First-principles data

1. SiSeS (Ima2): PET-MAD-S 1.6+D3(BJ) (machine-learned potential) E$_{mix}$ (ref. SiSe$_{2}$ and SiS$_{2}$, both C2/c) 6.023 meV/atom